Within optB88-vdW, WTaSe2Te2 (P3m1, trigonal) (at 8 GPa) is found to have a cell volume per atom of 21.9 Å³ per atom.